Computed values

the reaction HCOO* → HCO* + O* on Cu(111) / rev-vdW-DF2 / TS C···O distance (bond cleavage): 2.12 Å / transition-state imaginary-mode wavenumber with immobile slab atoms, sign dropped: 164 cm⁻¹ / net Bader charge of the adsorbate at the transition state: -1.11 e / ΔZPE‡ (forward): -0.09 eV
gas-phase reaction Ge(Me-amd)2 → Ge(Me-amd) + Me-amd, Me-amd: N,N'-dimethylacetamidinato / PBE0-D3(BJ) / d_min(Ge-N) to the leaving ligand in the reactant: 1.983 Å / longest germanium-nitrogen distance to the departing ligand in the reactant: 2.244 Å / sum of Wiberg-Mayer bond orders to the leaving ligand: 1.03 / atoms-in-molecules (AIM) charge on the leaving ligand in the reactant: -0.59 e / D_e to unrelaxed fragments: 346 kJ/mol
OH⁻-induced splitting of Sn(OH)₃-OSn(OH)₃ (SnO₂ model cluster) at its Sn–O bond under aqueous conditions, hydrolysis in 1 M etchant with 2 extra explicit solvent waters / ωB97M-V/SMD//B3LYP-D4 (remark: this method missed its lab check; includes the metal's uptake of water; the metal may hold too few waters; forms with a further bridge, which can be much lower, were left out) / ΔG_RC relative to isolated reactants (T = 25 °C): -140.8 kJ/mol / Gibbs free energy of activation for Sn–O bond cleavage at 25 °C relative to the separated reactants: -92.7 kJ/mol / relative Gibbs energy of the post-reaction complex (25 °C, separated reactants as zero): -102.3 kJ/mol
Se⁺ + SH + 2e⁻ product channel in the electron ionization of gas-phase Se(SH) / ωB97M-V//ωB97X-D3(BJ) (remark: not checked against measurements) / thermodynamic threshold energy at 0 K: 12.39 eV
monoclinic HfO₂ (P2₁/c), point defect Rh_Hf, net magnetization 1 μB (q = -2), 0 μB (q = -3), metastable geometry for q = -3 / DFT (r2SCAN) (remark: a lower electronic state was found; one vibration describes it poorly; such values missed their lab check) / mean number of phonons emitted (Huang–Rhys factor) on relaxing in charge state -2 from the charge -3 geometry: 86 / accepting-mode phonon energy ħΩ for charge state -2, along the -2/-3 configuration coordinate: 19 meV / mean number of phonons emitted (Huang–Rhys factor) on relaxing in charge state -3 from the charge -2 geometry: 55 / accepting-mode phonon energy ħΩ for charge state -3, along the -2/-3 configuration coordinate: 26 meV
gaseous AlCl2(OMe)⁺, doublet, cation of: dichloro(methoxo)aluminium / ωB97X-D3(BJ) / zero-point energy correction: 1.146 eV / lowest harmonic vibrational frequency: 47 cm⁻¹ / maximum harmonic wavenumber ν̃_max: 3185 cm⁻¹
substitutional V on the Mo site in freestanding monolayer 2H-MoSe₂ / r²SCAN+rVV10+SOC (remark: such values missed their lab check) / (+/0) thermodynamic transition level above the valence band edge: -0.30 eV / (+/0) thermodynamic transition level below the conduction band edge: 1.76 eV / (+1/0) transition level referenced to vacuum: -5.78 eV / (0/-) thermodynamic transition level above the valence band edge: 0.43 eV / (0/-) thermodynamic transition level below the conduction band edge: 1.04 eV / (0/-1) transition level referenced to vacuum: -5.05 eV
SiO₂(0001) (α-quartz) with a surface hydroxyl density of 9.7 nm⁻² in the form of geminal silanols, etch step (*O)2Si(OH)2 + HCl(g) → (*O)SiCl(OH)2 + *OH (HCl breaking the Si-O back bond), 1.44 nm² surface cell / transition-state theory on ωB97M-V//r²SCAN+rVV10 with a CCSD(T) cluster correction (remark: r2SCAN+rVV10 missed its lab check on barriers) / log10 of the rate per empty site in s⁻¹ for gas-phase reactant at 1 Torr crossing the barrier at 25 °C: -26.9 / log10 of the rate per empty site in s⁻¹ for gas-phase reactant at 1 Torr crossing the barrier at 250 °C: -14.4 / log10 of the rate per empty site in s⁻¹ for gas-phase reactant at 1 Torr crossing the barrier at 600 °C: -7.7 / lg(k/s⁻¹) at 25 °C, reactant already adsorbed: -21.1 / lg(k/s⁻¹) at 250 °C, reactant already adsorbed: -7.2
amorphous form of InGaZnO₄, O atom (bonded to 1 In, 1 Ga and 2 Zn; 3.16 Å from the defect) at an O vacancy holding one H (charge -1; as H on metal; the missing O was bonded to 1 In and 2 Zn; nearest metals Zn at 1.9 Å, In at 2.2 Å, Zn at 2.4 Å, Ga at 3.0 Å and Zn at 3.5 Å) / DFT (r2SCAN) (remark: not checked against measurements; a learned potential made the glass; metals trap two of the electrons, and in HSE06 such forms are almost never as stable as charge +1; without the cell's charged background, about 0.2 eV higher per unit of positive charge; with the core hole its sign may differ) / initial-state O 1s core-level binding energy shift relative to the O average in the defect-free film: 0.66 eV / initial-state contribution to the O 1s binding energy shift, referenced to the same atom with no defect present: 0.12 eV
the aqueous cleavage of the Si-N bond of Si(CH3)(NH2)2-NHSiH3 (a cluster model of SiCN) by water, 3 further explicit waters, in pure water, associative path / r²SCAN-D4/SMD//B3LYP-D4 (remark: this method missed its lab check) / relative Gibbs energy of TS4 (Si-N bond breaking, 25 °C, separated reactants set to zero): 11.7 kJ/mol / relative Gibbs energy of the post-reaction complex (25 °C, separated reactants as zero): -49.8 kJ/mol
the bcc Mo(110) / about 15 Å of melt-quenched TaN / bcc Mo(110) junction, the lowest in energy of 3 small samples, listed from the bottom up, close-packed rows parallel / RPBE (remark: the same calculation in r2SCAN missed its lab check; a learned potential made the glass) / unrelaxed work of separation at the weakest rigid cut: 3.99 J m-2 / relaxed work of separation at the weakest rigid cut: 2.38 J m-2 / rigid W_sep at the lower Mo/TaN interface: 4.43 J m-2 / rigid W_sep at the TaN/upper Mo interface: 5.09 J m-2
gas-phase reaction Ir(iPr-amd)(C2H4)2 → Ir(iPr-amd)(C2H4) + C2H4, iPr-amd: N,N'-diisopropylacetamidinato / a collision-limit estimate on r²SCAN-D4//PBE0-D3(BJ) (remark: not checked against measurements) / log10 of an upper bound on the high-pressure rate constant in s⁻¹ at 200 °C: -2.9 / log10 of an upper bound on the high-pressure rate constant in s⁻¹ at 300 °C: 1.0 / log10 of an upper bound on the high-pressure rate constant in s⁻¹ at 400 °C: 3.7
H2S adsorbed on Ge(100)-(2×1), with one OH and one H on each dimer, and every OH on the same side of the row, coverage 0.78 per nm², intact / rev-vdW-DF2//r²SCAN+rVV10 (remark: not checked against measurements) / adsorption energy, defined as E(adsorbate/surface) − E(surface) − E(free adsorbate): -0.44 eV
GaN (wurtzite), Y content 16.7% of cation sites, (0001) film, -2% biaxial strain, Ga₄₀Y₈N₄₈ SQS cell, homogeneous polarization switching via the h-BN-like structure / DFT (r2SCAN) (remark: the same calculation in r2SCAN+rVV10 missed its lab check; real films switch at far lower fields) / intrinsic E_c from the steepest slope of the path (forward): 46.1 MV/cm / intrinsic coercive field for backward switching, from the steepest slope of the energy path: 44.6 MV/cm
amorphous In-Ga-Zn oxide (In:Ga:Zn = 1:1:2), Zn atom (neighbours O at 1.91, 1.98, 2.17 and 2.20 Å; nearest metal In at 2.79 Å; 2.19 Å from the defect) at an O vacancy (charge +1; the missing O was bonded to 1 In and 2 Zn; nearest metals Zn at 1.7 Å, Zn at 2.2 Å, In at 2.2 Å, Zn at 2.8 Å and In at 3.2 Å) / DFT (r2SCAN) (remark: a learned potential made the glass; it may ionize in a larger cell; this form is never the stable one in HSE06) / s contribution to the local spin moment in the PAW sphere: 0.006 electrons / p-orbital spin population in the atom's PAW sphere: 0.009 electrons / d-orbital spin population in the atom's PAW sphere: 0.014 electrons
transition state of nitrogen in-diffusion at the (110) surface of tungsten, N areal density 1.8 nm⁻², path endpoints: lowest-energy subsurface sites ≤ 2.15 Å and 2.15–4.3 Å deep / rev-vdW-DF2 / largest host-lattice atomic displacement u_max: 0.24 Å / strain energy in the host matrix: 1.47 eV